{"compound": "triclinic Ta2Te9", "space_group": "P-1", "method": "AMSET without the carriers' screening of phonons (r²SCAN's bands fitted to HSE06's, with spin-orbit coupling)", "polar optical phonon (POP) fraction of intrinsic electron scattering at 300 K [%]": 74, "n-type power factor anisotropy at 300 K (AMSET, best-axis peak over worst-axis value at the same doping)": 7.3, "peak n-type thermoelectric power factor S²σ at 300 K along the most favorable axis, from AMSET [μW/(cm K²)]": 30.3, "electrical conductivity at an electron concentration of 10¹⁹ cm⁻³ and 300 K (AMSET) [S/cm]": 36, "electron drift mobility μ computed using AMSET at a carrier density of 10¹⁹ cm⁻³ and 300 K [cm2/V·s]": 23}
{"compound": "NaSb3O4Cl2", "space_group": "Amm2", "method": "AMSET without the carriers' screening of phonons (r²SCAN's bands fitted to HSE06's, with spin-orbit coupling)", "polar optical phonon (POP) fraction of intrinsic electron scattering at 300 K [%]": 93, "n-type power factor anisotropy at 300 K (AMSET, best-axis peak over worst-axis value at the same doping)": 13.9, "peak n-type thermoelectric power factor S²σ at 300 K along the most favorable axis, from AMSET [μW/(cm K²)]": 2.1, "electrical conductivity at an electron concentration of 10¹⁹ cm⁻³ and 300 K (AMSET) [S/cm]": 23, "electron drift mobility μ computed using AMSET at a carrier density of 10¹⁹ cm⁻³ and 300 K [cm2/V·s]": 15}
{"compound": "orthorhombic Ba3CeTe7", "space_group": "Imm2", "method": "AMSET without the carriers' screening of phonons (r²SCAN's bands fitted to HSE06's, with spin-orbit coupling)", "polar optical phonon (POP) fraction of intrinsic electron scattering at 300 K [%]": 78, "n-type power factor anisotropy at 300 K (AMSET, best-axis peak over worst-axis value at the same doping)": 338.4, "peak n-type thermoelectric power factor S²σ at 300 K along the most favorable axis, from AMSET [μW/(cm K²)]": 29.7, "electrical conductivity at an electron concentration of 10¹⁹ cm⁻³ and 300 K (AMSET) [S/cm]": 119, "electron drift mobility μ computed using AMSET at a carrier density of 10¹⁹ cm⁻³ and 300 K [cm2/V·s]": 74}
{"compound": "tetragonal Cu2GaAlSe4", "space_group": "I-4", "method": "AMSET without the carriers' screening of phonons (r²SCAN's bands fitted to HSE06's, with spin-orbit coupling)", "polar optical phonon (POP) fraction of intrinsic electron scattering at 300 K [%]": 95, "n-type power factor anisotropy at 300 K (AMSET, best-axis peak over worst-axis value at the same doping)": 1.0, "peak n-type thermoelectric power factor S²σ at 300 K along the most favorable axis, from AMSET [μW/(cm K²)]": 5.0, "electrical conductivity at an electron concentration of 10¹⁹ cm⁻³ and 300 K (AMSET) [S/cm]": 468, "electron drift mobility μ computed using AMSET at a carrier density of 10¹⁹ cm⁻³ and 300 K [cm2/V·s]": 292}
{"compound": "orthorhombic MgGeN2", "space_group": "Pna21", "method": "AMSET without the carriers' screening of phonons (r²SCAN's bands fitted to HSE06's, with spin-orbit coupling)", "polar optical phonon (POP) fraction of intrinsic electron scattering at 300 K [%]": 62, "n-type power factor anisotropy at 300 K (AMSET, best-axis peak over worst-axis value at the same doping)": 1.1, "peak n-type thermoelectric power factor S²σ at 300 K along the most favorable axis, from AMSET [μW/(cm K²)]": 4.6, "electrical conductivity at an electron concentration of 10¹⁹ cm⁻³ and 300 K (AMSET) [S/cm]": 240, "electron drift mobility μ computed using AMSET at a carrier density of 10¹⁹ cm⁻³ and 300 K [cm2/V·s]": 150}
{"compound": "Zn2Si2BiAs3", "space_group": "C2", "method": "AMSET without the carriers' screening of phonons (r²SCAN's bands fitted to HSE06's, with spin-orbit coupling)", "polar optical phonon (POP) fraction of intrinsic electron scattering at 300 K [%]": 93, "n-type power factor anisotropy at 300 K (AMSET, best-axis peak over worst-axis value at the same doping)": 1.1, "peak n-type thermoelectric power factor S²σ at 300 K along the most favorable axis, from AMSET [μW/(cm K²)]": 10.5, "electrical conductivity at an electron concentration of 10¹⁹ cm⁻³ and 300 K (AMSET) [S/cm]": 1112, "electron drift mobility μ computed using AMSET at a carrier density of 10¹⁹ cm⁻³ and 300 K [cm2/V·s]": 694}
{"compound": "tetragonal AgGa2AsSe2", "space_group": "I-4m2", "method": "AMSET without the carriers' screening of phonons (r²SCAN's bands fitted to HSE06's, with spin-orbit coupling)", "polar optical phonon (POP) fraction of intrinsic electron scattering at 300 K [%]": 97, "n-type power factor anisotropy at 300 K (AMSET, best-axis peak over worst-axis value at the same doping)": 1.4, "peak n-type thermoelectric power factor S²σ at 300 K along the most favorable axis, from AMSET [μW/(cm K²)]": 5.6, "electrical conductivity at an electron concentration of 10¹⁹ cm⁻³ and 300 K (AMSET) [S/cm]": 766, "electron drift mobility μ computed using AMSET at a carrier density of 10¹⁹ cm⁻³ and 300 K [cm2/V·s]": 478}
{"compound": "rhombohedral AuScS2", "space_group": "R-3m", "method": "AMSET without the carriers' screening of phonons (r²SCAN's bands fitted to HSE06's, with spin-orbit coupling)", "polar optical phonon (POP) fraction of intrinsic electron scattering at 300 K [%]": 94, "n-type power factor anisotropy at 300 K (AMSET, best-axis peak over worst-axis value at the same doping)": 1.4, "peak n-type thermoelectric power factor S²σ at 300 K along the most favorable axis, from AMSET [μW/(cm K²)]": 15.7, "electrical conductivity at an electron concentration of 10¹⁹ cm⁻³ and 300 K (AMSET) [S/cm]": 64, "electron drift mobility μ computed using AMSET at a carrier density of 10¹⁹ cm⁻³ and 300 K [cm2/V·s]": 40}